| formula | system | functional | remark | nearest-neighbor distance from the molecule's Hf to inhibitor N [Å] | height of the precursor's Hf relative to the undisturbed layer's topmost non-H atom [Å] | Bader charge of the adsorbate [e] |
|---|---|---|---|---|---|---|
| amorphous Si3N4 with 4.3×10¹⁴ cm⁻² NH2 and 4.3×10¹⁴ cm⁻² NH | tetrakis(dimethylamido)hafnium adsorbed on a full inhibitor layer of 1,2,4-triazole (bound by triazole + NH2* → C2H2N3* + NH3; 3.4 per nm²), 1.16 nm² surface unit cell | r2SCAN+rVV10 | one patch of a glass that a learned potential made; the slab has a lower form | 2.46 | 1.9 | 0.01 |
| bare Pt(111) | HfCl4 adsorbed on a full inhibitor layer of aniline (bound by aniline → aniline*; 1.8 per nm²), 1.67 nm² cell | r2SCAN+rVV10 | it binds more strongly between the inhibitors | 2.37 | 2.1 | -0.10 |